[MACE-MPA-0+D3(BJ) (machine-learned potential)] Cs8K2Cu2O4TeS in I4/mmm: shear modulus (Hill average) = 10.05 GPa, Young's modulus (Hill average) = 26.28 GPa, highest zone-centre vibration of the computed cell = 635.1 cm⁻¹, energy of mixing from Cs4KCuO2Te and Cs4KCuO2S in the P4/mmm structure = 2.492 meV/atom, Poisson's ratio (Hill average) = 0.307, longitudinal speed of sound in a polycrystal = 3.003 km/s